W3MoS7Se (P3m1), Sb substituting for Se, 1 in 4; r²SCAN (remark: doubtful: the moment doesn't fit the electron count, so bands are partly filled on this k-mesh); computed largest gap near E_F: 0.674 eV; computed E_gap (HOMO-LUMO): 0.000 eV
monoclinic ZrSnGeSiO8 (Pm), N substitutional on O (next to 2 Ge and 1 Sn), 12.5% N-doped; PBEsol (remark: doubtful); computed largest gap near E_F: 0.757 eV
orthorhombic ordered Ge0.375Si0.625 (Pmm2); HSE06@PBE; computed largest gap near E_F: 0.933 eV; computed E_gap (HOMO-LUMO): 0.933 eV
tetragonal GeC3 (P-4m2); HSE06@PBE; computed largest gap near E_F: 2.301 eV; computed E_gap (HOMO-LUMO): 2.301 eV